Simulation summary

When a (001) slab of InTe-II (18.9 Å film) is calculated with r2SCAN+SOC, the density of electronic states g(E) within roughly 0.2 eV on either side of the Fermi level is 0.434 states/eV per atom.
We ran PBE on a (10-11) slab of hexagonal ZrCo6Ge6 [P6/mmm] (3.8 Å film) and found that its density of electronic states g(E) within roughly 0.2 eV on either side of the Fermi level is 0.983 states/eV per atom.
When the (001) surface of MnP [Pnma] (5.8 Å film) is calculated with r2SCAN, the density of electronic states g(E) within roughly 0.2 eV on either side of the Fermi level is 0.671 states/eV per atom, the spin polarization near the Fermi level is 0.80 % and the maximum local spin moment is 3.023 μB.
We ran AM05 on a (010) slab of orthorhombic CrFeTe2 [Imm2] (11.4 Å film) and found that its density of electronic states g(E) within roughly 0.2 eV on either side of the Fermi level is 0.690 states/eV per atom, its spin polarization near the Fermi level is -16.97 % and its maximum local spin moment is 4.137 μB.
We ran r2SCAN+rVV10 on a (100) slab of tetragonal BaFe2S4 [I4/m] (3.6 Å film) (remark: doubtful) and found that its density of electronic states g(E) within roughly 0.2 eV on either side of the Fermi level is 1.343 states/eV per atom.
We ran PBEsol on a (111) slab of cubic IrAl3 [Pm-3m] (13.3 Å film) (remark: doubtful: the k-mesh, or the interpolation on it, may be too coarse) and found that its density of electronic states g(E) within roughly 0.2 eV on either side of the Fermi level is 0.299 states/eV per atom.
When a (001) slab of cubic PdSi [P213] (9.7 Å film) is calculated with r2SCAN, the density of electronic states g(E) within roughly 0.2 eV on either side of the Fermi level is 0.331 states/eV per atom.
We ran RPBE on cubic Li3In [Fm-3m] and found that its density of electronic states g(E) within roughly 0.2 eV on either side of the Fermi level is 0.399 states/eV per atom and its average band velocity magnitude at EF is 8.508 10⁵ m/s.
When a 2D sheet of trigonal ZrTe2 [P-3m1] (1 layer) is calculated with LDA, the density of electronic states g(E) within roughly 0.2 eV on either side of the Fermi level is 0.354 states/eV per atom.
When a (001) slab of ZrPt (about 8 Å thick, with Si for the outermost Pt) is calculated with PBE, the density of electronic states g(E) within roughly 0.2 eV on either side of the Fermi level is 0.873 states/eV per atom.
We ran PBE on a (010) slab of orthorhombic ordered PtGe0.5Si0.5 [Pmc21] (6.1 Å film) and found that its density of electronic states g(E) within roughly 0.2 eV on either side of the Fermi level is 0.571 states/eV per atom.
When a (111) slab of fcc Co (10.0 Å film) is calculated with PBEsol, the density of electronic states g(E) within roughly 0.2 eV on either side of the Fermi level is 1.119 states/eV per atom, the spin polarization near the Fermi level is -71.93 % and the maximum local spin moment is 1.756 μB.
We ran PBEsol on a (001) slab of monoclinic Pt3Ag2 [C2/m] (4.5 Å film) and found that its density of electronic states g(E) within roughly 0.2 eV on either side of the Fermi level is 0.929 states/eV per atom.
We ran LDA+SOC on a (001) slab of MoGe2 (about 8 Å thick, with As for the outermost Ge) (remark: doubtful) and found that its density of electronic states g(E) within roughly 0.2 eV on either side of the Fermi level is 0.704 states/eV per atom.
We ran PBEsol on a (001) slab of anti-rutile Ti2N (7.6 Å film) and found that its density of electronic states g(E) within roughly 0.2 eV on either side of the Fermi level is 0.961 states/eV per atom.
When a 2D sheet of monoclinic TiSnS4 [P2/m] (4 layers) is calculated with r2SCAN (remark: doubtful), the density of electronic states g(E) within roughly 0.2 eV on either side of the Fermi level is 0.097 states/eV per atom.